DFT results

bcc Mo Σ3 (111)[1-10] symmetric tilt GB with Ru at the boundary, occupying Mo lattice sites, 2.91 solutes per nm² | LAK + Landauer transport (remark: the same calculation in r2SCAN missed its lab check on pure metals' clean boundaries; may not be converged) | solute contribution to the specific grain boundary resistance: 0.175 fΩ m² | specific resistance: 0.982 fΩ m² | mean electron reflection probability: 53.3 % | Landauer conductance per unit area: 0.5432 ×10¹⁵ S/m²
bare Rh(111) surface, O atom (in C4H10AlO; bonded to C and Al, and to Rh of the surface) of reacted AlMe2(OiPr) (split into C4H10AlO (on Rh) and CH3 (on Rh)), at a coverage of 1.01/nm² | r²SCAN ΔSCF on r²SCAN+rVV10 geometries (remark: its lab check passed, but had no case like this; other products may be lower) | O 1s core-level binding energy relative to EF (calibrated against one experimental peak): 530.93 eV
a-In-Ga-O (cation ratio In:Ga = 1:2), Ga atom (neighbours O at 1.84, 1.87, 1.88 and 1.89 Å; nearest metal In at 2.95 Å; 4.27 Å from the defect) at an O vacancy (charge +1; the missing O was bonded to 1 In and 2 Ga; nearest metals Ga at 1.5 Å, Ga at 1.9 Å, In at 2.4 Å, Ga at 3.5 Å and Ga at 3.5 Å) | LAK on r²SCAN geometries (remark: not checked against measurements; a learned potential made the glass; the isotropic part lacks core polarization; this form is never the stable one in HSE06) | isotropic component of the ⁶⁹Ga hyperfine coupling tensor: 120 MHz | ⁶⁹Ga principal hyperfine coupling (smallest in magnitude): 115 MHz | ⁶⁹Ga hyperfine coupling Ayy (intermediate-magnitude principal value): 115 MHz | largest-magnitude ⁶⁹Ga A-tensor principal component: 131 MHz
RuO4/Si(100)-(2×1)-Cl (one Cl bonded to each dimer atom), not dissociated, surface concentration 0.85E14 cm-2 | r²SCAN+rVV10 (remark: at best metastable, as a reacted form is lower in r2SCAN+rVV10; a bond of the surface opens; some Bader basins are ill defined) | net QTAIM charge of the adsorbate: -1.66 e
zircon (ZrSiO4), Ga_{Zr} | DFT-HSE06 | nearest-neighbor Ga-O distance (charge state +1): 1.93 Å | off-centre displacement of the Ga atom at charge +1: 0.43 Å | nearest-neighbor Ga-O distance (charge state -1): 2.05 Å | off-centre displacement of the Ga atom at charge -1: 0.05 Å | nearest-neighbor Ga-O distance (charge state -3): 2.31 Å | off-centre displacement of the Ga atom at charge -3: 0.00 Å
Mo_Rh at the Σ5 (310)[001] STGB of CsCl-type RhAl, area per solute atom of 0.84 nm² | DFT-r2SCAN (remark: not checked against measurements) | segregation energy at the most stable site, relative to a substitutional site in bulk RhAl (negative = favorable segregation): -0.56 eV
hexagonal titanium (P6_3/mmc) | DFT-PBEsol | E_coh: 5.82 eV per atom [experiment: Ti (α (hcp), P63/mmc): cohesive energy = 4.85 eV per atom]
amorphous-phase AlF3, reaction AlBr* + F* + SiBr4(g) → AlBr2* + SiFBr3(g) at a top Al atom (originally bonded to 5 F), periodic surface cell, 1.39 nm² in area | r²SCAN+rVV10 (remark: not checked against measurements; one site of one small amorphous model) | ligand uptake energy (negative = exothermic): -0.02 eV